Crystal; Space group; Theory; CIELAB lightness L*; a*; b*; CIELAB chroma C*
Cr1 O4 Ru1; I41md; r²SCAN+U; 56; 7; 4; 8
Ir1 Rh1 Zn1 Zr1; F-43m; r²SCAN; 75; -4; 9; 10